Compound, Symmetry, Functional, Result
BAsSe3, C2/m, r2SCAN, r2SCAN-calculated ε_inf 9.52
LiHf3AlC4, "R3m, no. 160", r2SCAN, calculated electronic band gap 0.00 eV
WSb2, "C2/m, no. 12", r2SCAN+rVV10, shear modulus 75 GPa; modulus of elasticity 188 GPa
HgTi2O5, P-1, r2SCANh, ε_∞ 5.01; lowest zone-center optical phonon frequency 40 cm-1; maximum phonon frequency ω_max at Γ (with NAC) 994 cm-1